Simulation summary

formula; symmetry; system; functional; result
Ge1 Mg2 O6 Zr1; Pmm2; -; PBE+D3(BJ); "unit-cell parameter a 3.730 Å; length of lattice vector b 7.273 Å; unit cell dimension c 4.741 Å; density ρ 3.983 g/cm^3; mean NN distance 1.906 Å"
Mo1 W2; Fmmm; +3% strain applied along the [100] axis; PBE; "unit-cell parameter a 3.272 Å; length of lattice vector b 4.466 Å; unit cell dimension c 13.35 Å; density ρ 15.78 g/cm^3; mean NN distance 2.759 Å; shortest W–neighbor distance in the first coordination shell 2.759 Å"